Within HSEsol, W3MoSe4Te2S2 (Pm, No. 6) (remark: doubtful: it includes the strain energy of another functional's geometry) is found to have an E_mix (ref. W3MoSe4Te4 and W3MoSe4S4, both Pm) of 15.61 meV atom⁻¹. Within HSEsol, W3MoSe4TeS3 (Pm) (remark: doubtful: it includes the strain energy of another functional's geometry) is found to have an E_mix (ref. W3MoSe4Te4 and W3MoSe4S4, both Pm) of 9.497 meV atom⁻¹.